{"formula": "sinoite (disilicon dinitride oxide)", "case": "nitrogen–aluminum complex (N_O–Al_Si), Q = 0, S = 1, ~C1", "xc": "r2SCAN on HSE06 geometries", "remark": "such values missed their lab check; not corrected for spin contamination", "D_SS [MHz]": 40506, "magnitude of the transverse zero-field splitting from dipolar spin-spin coupling alone [MHz]": 296}